Calculated properties

| Crystal | Symmetry | System | Functional | Result |
|---|---|---|---|---|
| Be4Te3Se | P-4m2 | - | r2SCAN+SOC | undoped conductivity over relaxation time (900 K) 1.4e-05 ×10¹⁸ per Ω m s |
| CuLa3GeSe7 | P63 | Gd dopant on a La site, in the growth limit that most favours this defect | r2SCAN+rVV10 with HSE06 band edges | formation energy with Fermi level in mid gap 0.08 eV |